Simulation summary

Task: estimate the r²SCAN result for VFe$_4$AlSi$_2$ in R-3m, No. 166 (remark: doubtful).
Answer: electron effective mass m* 2.11 mₑ

Q: What does PBEsol give for MgIn$_2$GeN$_4$ in I-42m, No. 121?
A: The volume per atom is 13.6 Å³/atom.

Task: estimate the WC result for CrPt$_3$ in Pm-3m, No. 221 (constrained to the CrAu$_3$ lattice).
Answer: calculated energy band gap 0.00 eV

Q: What does MACE-MPA-0 (machine-learned potential) give for Ti$_2$Mn$_2$AlGa$_3$ in I4mm, No. 107?
A: The S-wave velocity of the polycrystalline material is 3.145 km/s and the Debye temperature from elastic constants is 425.1 K.

Task: estimate the SCAN+rVV10 result for CaZnOS in P6$_3$mc, No. 186 (uniaxially strained by +0.75% along [11-20]).
Answer: E(ε) − E(0) 0.244 meV/atom and uniaxial stress (tension positive) 0.658 GPa

Q: What does HSE06 give for In$_2$AlNP$_2$ in I-4m2, No. 119 (constrained to the In$_2$AlNAs$_2$ lattice)?
A: The calculated direct band gap is 0.580 eV.

Q: What does r2SCAN+D3(BJ) give for K$_3$NaTe$_4$O$_{10}$ in Pm, No. 6?
A: The E$_{form}$ is -1.32 eV per atom.

Task: estimate the PBEsol result for HfSnO$_4$ in Cmmm, No. 65.
Answer: volume per atom 12.3 Å³/atom